At the r2SCAN on r2SCAN+rVV10 geometries level, a surface Ta atom (bonded to H and 10 Ta; level with the adsorbate-free surface's top heavy atom; one of 4 alike) beside reacted SiH4 (split into SiH (on Ta) and 3 × H (on Ta)) on bare Ta(110) (coverage 0.81 per nm²) (remark: other products may be lower) shows a Bader charge of Ta (ground state) of 0.05 e, a Bader charge of Ta (with the core hole, counting its charge) of -0.65 e and a range of the initial-state Ta 4f7/2 shifts over the like atoms (highest less lowest) of 0.09 eV.
At the r²SCAN level, Nb-site Ta (TaNb) in niobium diboride (P6/mmm) shows a Bader charge of Ta of 1.55 e, a magnetic moment of Ta of 0 μB, a relaxation volume of -0.4 Å³, a shortest Ta-B distance of 2.44 Å and a shortest Ta-Nb distance of 3.10 Å.